Simulation summary

DFT (PBEsol) predicts that Pb2TeSeO6 [Pm] (at the lattice parameters of Ba2TeSeO6) has a hole conductivity effective mass (directional harmonic mean) of 0.953 m0. WC gives a sheet of As2Se3 (+2.4% uniaxial strain along a shortest lattice vector, other dimensions held) a computed lowest direct bandgap of 0.747 eV. DFT (PBEsol) gives SnSi2GeO8 [C2] a computed lowest direct bandgap of 3.404 eV. MACE-MPA-0+D3(BJ) (machine-learned potential) predicts that NdOI [P4/nmm] (at 2 GPa) has a volume per atom of 23 Å³ per atom. hybrid DFT (HSE06) gives cubic perovskite PTO (optimized from Pm-3m input geometry) a computed E_gap of 2.6 eV. MS2 gives WTiN2 [P-6m2] (P-6m2 atomic arrangement with 25% mixed pairs) an electronic DOS in a window of about ±0.4 eV centered on the Fermi energy of 0.191 states/eV per atom. DFT (r2SCAN) gives RuNbO4 [Cmmm] (remark: doubtful: it includes the strain energy of another functional's geometry) an E_form of -2.0 eV per atom. DFT (PBE) gives spinel CaY2S4 a volume per atom of 27 Å³ per atom. DFT-LDA gives a sheet of PtSSe (in-plane εxx = εyy = +3%) a VBM depth below vacuum of 6.0 eV. PBE+D3(BJ) predicts that ReMoS2Se2 [Cm] has a unit cell dimension a of 12.45 Å, a lattice constant b of 3.164 Å, a c-axis length of 5.633 Å, a ρ of 7.639 g/cc, a nearest-neighbor distance averaged over all atoms of 2.423 Å and a β (conventional cell) of 99.05 degrees. DFT (PBE) gives a sheet of PbSe (lead(II) selenide) (remark: without LO-TO splitting) a highest Γ-point phonon frequency of 167 cm-1. DFT (PBEsol) predicts that V4SrCs2O12 [P4/mmm] (+3% strain applied along the [001] axis) has a hole conductivity effective mass (directional harmonic mean) of 3.126 m0, an energy relative to the unstrained structure of 2.803 meV per atom and a uniaxial stress (+ tensile, − compressive) of 1.777 GPa.